DFT results

We ran ωB97M-V//r²SCAN+rVV10 on the etch step *Al + *OH + HCl(g) → *Al-Cl + H2O(g) (HCl turning OH into H2O; once the site has reacted with 1 HCl) on pristine α-Al2O3(0001) (1.37 nm^2 surface supercell) (remark: not checked against measurements; a barrierless path may exist; the barrier may be largely the molecule's release from another site) and found that its activation barrier (from the adsorbed state) is 0.64 eV, its transition-state energy (relative to the separated reactants) is -0.18 eV, its reverse barrier (from the adsorbed products) is 0.66 eV and its overall barrier (largest rise from any state to a later one, desorption included) is 1.54 eV.